Calculated properties

We ran r2SCAN meta-GGA on TiAg4Zn5 in P4/mmm, no. 123 and found that its ⟨V_Bader⟩(Ti) is 12.4 Å^3, its ⟨V_Bader⟩(Ag) is 17.6 Å^3 and its ⟨V_Bader⟩(Zn) is 14.5 Å^3. We ran r2SCAN meta-GGA on CaPd14Bi in P4/mmm, no. 123 and found that its ⟨V_Bader⟩(Ca) is 11.0 Å^3, its ⟨V_Bader⟩(Pd) is 16.1 Å^3 and its ⟨V_Bader⟩(Bi) is 18.1 Å^3.